Computed values

LaV3O9 (P2_1/m, no. 11), 300 K by r²SCAN -> median phonon mean free path for heat conduction 7.3 nm, median vg (heat carriers) 2.5 km/s, median relaxation time τ of the heat carriers 3.1 ps
Ba7Ti(BO3)6 (R-3), at 300 K by r²SCAN -> median phonon mean free path for heat conduction 19 nm, median vg (heat carriers) 2.1 km/s, median relaxation time τ of the heat carriers 6.7 ps
double perovskite Ca3TeO6, 300 K by r²SCAN -> median phonon mean free path for heat conduction 27 nm, median vg (heat carriers) 3.6 km/s, median relaxation time τ of the heat carriers 5.4 ps
Ca7SnN6 (Ibam, no. 72), 300 K by r²SCAN -> median phonon mean free path for heat conduction 19 nm, median vg (heat carriers) 3.4 km/s, median relaxation time τ of the heat carriers 4.8 ps
Sc2CF2 (P-3m1), at 600 K by r2SCAN+rVV10 -> median phonon mean free path for heat conduction 5.7 nm, median vg (heat carriers) 4.6 km/s, median relaxation time τ of the heat carriers 1.1 ps
monoclinic GaTe, 300 K by r2SCAN+rVV10 -> median phonon mean free path for heat conduction 66 nm, median vg (heat carriers) 1.6 km/s, median relaxation time τ of the heat carriers 39 ps
DyCrTeO6 (P-31c, no. 163), 300 K by r2SCAN+U -> median phonon mean free path for heat conduction 57 nm, median vg (heat carriers) 2.9 km/s, median relaxation time τ of the heat carriers 17 ps
Sr3ZnCoO6 (C2/c, no. 15), 300 K by r2SCAN+U -> median phonon mean free path for heat conduction 22 nm, median vg (heat carriers) 3.4 km/s, median relaxation time τ of the heat carriers 6.0 ps